Calculated properties

BeIn2Te4 (I-4)
functional: r2SCAN+rVV10
dS/dΩ of the strongest Raman line with ω > 50 cm⁻¹: 9631.0 10⁻⁹ per cm and steradian
total Raman efficiency S_tot for shifts above 50 cm⁻¹ without LO lines: 29776.6 10⁻⁹ per cm and steradian
fraction of the total integrated Raman intensity in the strongest peak: 32 %
highest Γ-point phonon frequency without LO–TO splitting: 451 1/cm